Computed values

DFT-HSE06 gives Cs2PoF6 (P31c) a net magnetic moment μ of 0.0 μB/atom.

r²SCAN+U predicts that Ni6MnO8 (Cm) has a largest site-resolved magnetic moment of 2.65 Bohr magnetons, a magnetization of 0.24 T and a ferromagnetic stabilization energy relative to the lowest competing magnetic order of -70 meV per magnetic atom.

DFT-r2SCAN predicts that the copper hafnium nitride CuHf2N3 (R-3m) has a net magnetic moment μ of 0.0 μB/atom.

DFT-r2SCAN gives the strontium mercury oxide SrHgO2 (C2/c) an E_f of -1.8 eV per atom.

DFT-r2SCAN gives the gadolinium yttrium fluoride GdYF6 (P-3) a theoretical density of 5.45 g cm⁻³, a decomposition energy ΔE_d (compound minus competing phases) of 20 meV/atom and a cohesive energy per atom of 6.11 eV per atom.

DFT-r2SCAN gives the zirconium chromium boride ZrCrB4 (P6/mmm) a V/N of 9 Å³ per atom.

DFT-r2SCAN gives the lithium manganese nitride LiMnN (P4_2/mmc) a largest site-resolved magnetic moment of 3.60 Bohr magnetons, a magnetization of 0.00 T and a ferromagnetic stabilization energy relative to the lowest competing magnetic order of -650 meV per magnetic atom.

DFT-PBE gives Ba5Si3 (I4/mcm) a theoretical density of 4.28 g cm⁻³, a decomposition energy ΔE_d (compound minus competing phases) of 13 meV/atom, a cohesive energy per atom of 3.24 eV per atom and a density of states at the Fermi energy of 0.47 per eV per atom.